Computed values

formula; space group; method; mean atoms-in-molecules (AIM) basin volume for Rh [Å³]; mean atoms-in-molecules (AIM) basin volume for Pd [Å³]; mean atoms-in-molecules (AIM) basin volume for Pt [Å³]
Pt2Pd2Rh; R-3m; DFT-r2SCAN; 13.7; 14.7; 15.9